DFT results

Task: estimate the DFT (PBEsol) result for MnCoPt2 (Pmmm) (uniaxial strain ε = -3.6% along [100]).
Answer: longest Co–X distance (X = first-shell neighbor) 2.694 Å and average strain perpendicular to the loading direction 0.874 %

Q: What does DFT (PBE) give for RuIrCo (Imm2) (-2.4% uniaxial strain along [001])?
A: The longest Co–X distance (X = first-shell neighbor) is 2.679 Å and the average strain perpendicular to the loading direction is 0.592 %.

Task: estimate the DFT (PBE) result for FeCoPtNi (Pmmm) (external pressure of 6 GPa).
Answer: longest Co–X distance (X = first-shell neighbor) 2.591 Å and dilatation ΔV/V -2.711 %

Q: What does DFT (PBE) give for Fe4Co (Fmmm) (uniaxial strain ε = +2% along [010])?
A: The longest Co–X distance (X = first-shell neighbor) is 2.486 Å and the average strain perpendicular to the loading direction is -0.516 %.

Task: estimate the DFT (PBE) result for cobalt monoboride (Pnma) (uniaxial strain ε = +1.2% along [010]).
Answer: longest Co–X distance (X = first-shell neighbor) 2.157 Å and average strain perpendicular to the loading direction -0.397 %

Task: estimate the DFT (PBEsol) result for MnCoNi2 (Pmmm) (uniaxial strain ε = -3% along [100]).
Answer: longest Co–X distance (X = first-shell neighbor) 2.464 Å and average strain perpendicular to the loading direction 0.702 %

Q: What does DFT (PBEsol) give for CoPd (Cmmm) (uniaxial strain ε = -1% along [001])?
A: The longest Co–X distance (X = first-shell neighbor) is 2.698 Å and the average strain perpendicular to the loading direction is 0.401 %.

Q: What does DFT (PBEsol) give for Fe14CoNi (Cmmm) (+2% (001) biaxial strain)?
A: The longest Co–X distance (X = first-shell neighbor) is 2.473 Å and the perpendicular strain ε⊥ along the (001) normal is -1.445 %.

Task: estimate the DFT (PBEsol) result for CoAg3 (Pmm2) (uniaxial strain ε = +3% along [100]).
Answer: longest Co–X distance (X = first-shell neighbor) 2.811 Å and average strain perpendicular to the loading direction -1.012 %

Q: What does DFT (PBEsol) give for CoFe (Cmmm)?
A: The longest Co–X distance (X = first-shell neighbor) is 2.439 Å.

Task: estimate the DFT (PBE) result for CoNi2B3 (Amm2) (+2% (001) biaxial strain).
Answer: longest Co–X distance (X = first-shell neighbor) 2.202 Å and perpendicular strain ε⊥ along the (001) normal -1.449 %

Q: What does DFT-LDA give for FeCo2NiB4 (Pm) (-2% (010) biaxial strain)?
A: The longest Co–X distance (X = first-shell neighbor) is 2.126 Å and the perpendicular strain ε⊥ along the (010) normal is 1.982 %.

Q: What does DFT (PBEsol) give for Co2Ge (Pnma) (-2% biaxial strain in the (010) plane)?
A: The longest Co–X distance (X = first-shell neighbor) is 2.742 Å and the perpendicular strain ε⊥ along the (010) normal is 1.943 %.

Q: What does DFT (PBE) give for Co3NiSi4 (P21) (+1.5% (100) biaxial strain)?
A: The longest Co–X distance (X = first-shell neighbor) is 2.809 Å and the perpendicular strain ε⊥ along the (100) normal is -1.220 %.

Task: estimate the DFT (PBE) result for VCoSi (Pnma) (+1% (001) biaxial strain).
Answer: longest Co–X distance (X = first-shell neighbor) 2.292 Å and perpendicular strain ε⊥ along the (001) normal -0.736 %

Task: estimate the DFT (PBE) result for Fe6Co5Ni (Pmmm) (uniaxial strain ε = -1.6% along [010]).
Answer: longest Co–X distance (X = first-shell neighbor) 2.466 Å and average strain perpendicular to the loading direction 0.631 %

Q: What does DFT (PBEsol) give for CoNiGeSi (Pmm2) (uniaxial strain ε = +1.6% along [001])?
A: The longest Co–X distance (X = first-shell neighbor) is 2.951 Å and the average strain perpendicular to the loading direction is -0.507 %.

Q: What does DFT (PBEsol) give for Ti3NbCo12 (Cmmm) (-1.5% biaxial strain in the (010) plane)?
A: The longest Co–X distance (X = first-shell neighbor) is 2.554 Å and the perpendicular strain ε⊥ along the (010) normal is 1.027 %.

Task: estimate the DFT (PBE) result for VCoAg (Imm2) (-1.5% (001) biaxial strain) (remark: doubtful).
Answer: longest Co–X distance (X = first-shell neighbor) 2.364 Å and perpendicular strain ε⊥ along the (001) normal 2.528 %

Q: What does DFT (PBE) give for CoNi3B2 (Fmm2) (uniaxial strain ε = +1.5% along [001])?
A: The longest Co–X distance (X = first-shell neighbor) is 2.710 Å and the average strain perpendicular to the loading direction is -0.433 %.

Task: estimate the DFT (PBEsol) result for YMnCo (Imma) (-1% (001) biaxial strain).
Answer: longest Co–X distance (X = first-shell neighbor) 2.956 Å and perpendicular strain ε⊥ along the (001) normal 1.150 %

Q: What does DFT (PBEsol) give for Co2Cu2Al (Imm2)?
A: The longest Co–X distance (X = first-shell neighbor) is 2.723 Å.

Task: estimate the DFT (PBEsol) result for Co5Ni (P2/m) (+1.5% (001) biaxial strain).
Answer: longest Co–X distance (X = first-shell neighbor) 2.493 Å and perpendicular strain ε⊥ along the (001) normal -0.811 %

Q: What does DFT (PBEsol) give for Co2PtNi (C2/m) (+2.4% (001) biaxial strain)?
A: The longest Co–X distance (X = first-shell neighbor) is 2.655 Å and the perpendicular strain ε⊥ along the (001) normal is -2.388 %.

Task: estimate the DFT (PBE) result for Co2Al13Cd (Amm2) (-1% biaxial strain in the (001) plane).
Answer: longest Co–X distance (X = first-shell neighbor) 2.766 Å and perpendicular strain ε⊥ along the (001) normal 1.382 %

Task: estimate the DFT (PBEsol) result for Ba2CoSe2O6Cl2 (Pnnm) (-0.5% uniaxial strain along [010]).
Answer: longest Co–X distance (X = first-shell neighbor) 2.035 Å and average strain perpendicular to the loading direction 0.164 %

Task: estimate the DFT (PBEsol) result for FeCo3Ni (Cm) (-0.75% biaxial strain in the (001) plane).
Answer: longest Co–X distance (X = first-shell neighbor) 2.494 Å and perpendicular strain ε⊥ along the (001) normal 0.772 %

Q: What does DFT (PBEsol) give for Co2PdNiGe4 (Pm) (+0.75% (001) biaxial strain)?
A: The longest Co–X distance (X = first-shell neighbor) is 2.853 Å and the perpendicular strain ε⊥ along the (001) normal is -0.830 %.

Task: estimate the DFT (PBEsol) result for Fe2CoNi (Pmmm).
Answer: longest Co–X distance (X = first-shell neighbor) 2.504 Å

Task: estimate the DFT (PBEsol) result for Co6PdNi (Pm) (-4.5% biaxial strain in the (001) plane).
Answer: longest Co–X distance (X = first-shell neighbor) 2.624 Å and perpendicular strain ε⊥ along the (001) normal 2.738 %

Q: What does DFT (PBE) give for Co3NiCu2 (Cm) (-2% uniaxial strain along [010])?
A: The longest Co–X distance (X = first-shell neighbor) is 2.586 Å and the average strain perpendicular to the loading direction is 0.637 %.

Task: estimate the DFT (PBE) result for Fe3CoB4 (Pm) (-0.75% (001) biaxial strain).
Answer: longest Co–X distance (X = first-shell neighbor) 2.137 Å and perpendicular strain ε⊥ along the (001) normal 0.871 %